First-principles data

compound & space group & case & method & remark & Fermi contact hyperfine parameter a of ¹¹⁵In [MHz] & b(¹¹⁵In) (A∥ = a + 2b) [MHz] \\
\hline
bixbyite In2O3 & Ia-3 & Os on In's site, charge +1, spin 1, on the In site with 6 O at a mean 2.18 Å, about Ci symmetry, nucleus: In with 6 O at 2.12 to 2.22 Å, 3.83 Å from the atom with the most spin, mean of 4 alike & HSE & rough, as it's sensitive to the k-mesh; the isotropic part lacks core polarization & 6.68 & 0.53 \\